DFT results

According to r²SCAN+U, rhombohedral UIrO<sub>6</sub> (R-3) has a net spin moment of 0.00 Bohr magnetons per atom.
According to r²SCAN, Tm2S3 (R-3c) (remark: 4f moments left out) has a net spin moment of 0.00 Bohr magnetons per atom.
According to r²SCAN, monoclinic Cs<sub>2</sub>CuMnCl<sub>6</sub> (C2/m) has a highest magnetic moment on any atom of 4.37 μ_B, a saturation magnetic polarisation J<sub>s</sub> of 0.17 T and an E(lowest non-FM order) − E(FM) of -12.9 meV per magnetic atom.
According to r²SCAN, Sr2YbSbO6 (P21/c) has a net spin moment of 0.10 Bohr magnetons per atom.
At the r²SCAN level, monoclinic Ba<sub>2</sub>Co<sub>2</sub>O<sub>5</sub> (Cc) shows a volume per atom of 14.6 A^3/atom.
According to r²SCAN+rVV10, cubic CsTlF<sub>3</sub> (Fm-3m) has a net spin moment of 0.00 Bohr magnetons per atom.
At the r²SCAN+rVV10 level, NaAg2SbS4 (I222) shows a volume per atom of 23.3 A^3/atom.
At the r²SCAN+U+rVV10 level, monoclinic Ti<sub>2</sub>O<sub>3</sub> (dititanium trioxide) (C2/c) shows a formation enthalpy of -3.15 eV/atom. In the lab, Ti2O3 (s-A (low-temperature), R-3c) shows a formation enthalpy of -1520.8 kJ/mol (298 K).